First-principles data

a-Ga₂O₃, Ga atom (bonded to 5 O; 3.21 Å from the defect) at an O vacancy (charge +2; the missing O was bonded to 4 Ga; nearest metals Ga at 1.9 Å, Ga at 2.1 Å, Ga at 2.4 Å, Ga at 2.6 Å and Ga at 3.1 Å)
functional: DFT-r2SCAN
remark: not checked against measurements; a learned potential made the glass; without the cell's charged background, about 0.2 eV higher per unit of positive charge; with the core hole its sign may differ
initial-state Ga 1s binding-energy shift (relative to its element's mean in the defect-free film): 0.22 eV
initial-state Ga 1s binding-energy shift (relative to the same atom without the defect): 0.21 eV

the gas-phase reaction GeCl(OH)3 → Ge(OH)3 + Cl
functional: a collision-limit estimate on PBE0-D3(BJ)
remark: not checked against measurements
log10 of an upper bound on the high-pressure rate constant in s⁻¹ (200 °C): -26.7
log10 of an upper bound on the high-pressure rate constant in s⁻¹ (300 °C): -19.0
log10 of an upper bound on the high-pressure rate constant in s⁻¹ (400 °C): -13.6

monoclinic HfO₂, (Ti_Hf–Oᵢ) defect complex, energetically preferred configuration in each charge state
functional: DFT-HSE06
remark: not checked against measurements
transition level above the valence band top at a hydrostatic volume change of -1.5% (0/-2): 2.393 eV
transition level above the valence band top at a hydrostatic volume change of +1.5% (0/-2): 2.406 eV
transition level above the valence band top at -2% biaxial strain in the (001) plane (0/-2): 2.417 eV
transition level above the valence band top at +2% biaxial strain in the (001) plane (0/-2): 2.394 eV
transition level above the valence band top at -1% strain under uniaxial stress along [100] (0/-2): 2.404 eV
transition level above the valence band top at +1% strain under uniaxial stress along [100] (0/-2): 2.377 eV

neutral Y atom interacting with a neutral Lu atom in vacuum, lowest electronic state found, head-on collision, vs. center-of-mass energy
functional: scalar-relativistic r²SCAN
remark: not checked against measurements
distance of closest approach (at 1 eV): 2.136 Å
distance of closest approach (at 3 eV): 1.965 Å
distance of closest approach (at 10 eV): 1.717 Å
distance of closest approach (at 30 eV): 1.457 Å
distance of closest approach (at 100 eV): 1.174 Å
distance of closest approach (at 300 eV): 0.931 Å

monoclinic ZrO₂(-111), hydroxylated (4.5 bridging OH per nm²), MoO2Cl2 adsorbed on a full inhibitor layer of ethanol (bound by EtOH + OH* → C2H5O* + H2O; 4.5 per nm²), less one molecule per cell,, 1.33 nm² supercell
functional: HSE06-D3(BJ)//r²SCAN+rVV10
remark: not checked against measurements; includes a rearrangement of the surface
molecular adsorption energy (negative if bound): -2.33 eV

dehydrated amorphous SiO₂ surface exposing strained silicon atoms and bearing 1.4 free OH groups per square nanometer, O atom (in CH3O3S; bonded to S; one of 2 alike) of reacted MeSO3H (split into CH3O3S (on Si) and H (on O)), coverage 0.69 × 10¹⁴ cm⁻²
functional: r²SCAN ΔSCF on r²SCAN+rVV10 geometries
remark: its lab check passed, but had no case like this; one small patch, and a learned potential made the glass; the surface is metastable, as it has a lower form; other products may be lower
core-level O 1s binding energy (from the vacuum level of the adsorbate-free surface, calibrated to one measured line): 538.31 eV
core-level O 1s binding-energy shift (relative to the substrate's own line): 0.14 eV
initial-state part of the O 1s shift (relative to the substrate's own line): 0.08 eV
final-state (screening) part of the O 1s shift (relative to the substrate's own line): 0.06 eV

dissociation of adsorbed CH₃O into adsorbed CH₃ and an adsorbed O atom on Al-terminated γ-TiAl(110)
functional: harmonic transition-state theory on rev-vdW-DF2
remark: this method missed its lab check on barriers; the program warned about an electronic state; a lower minimum than the products' lies just after the saddle
log10 of the backward rate constant in s⁻¹ (300 °C, per site at unit coverages): -7.2

(10-11) VSi₂ surface (P6₂22), outer planes as cut: V/VSi/Si/Si2 at depths of 0.0/0.6/1.1/1.7 Å
functional: optB88-vdW//rev-vdW-DF2
remark: not checked against measurements
work function: 3.98 eV
experiment: VSi2 (P6222): work function = 3.2 eV (298 K)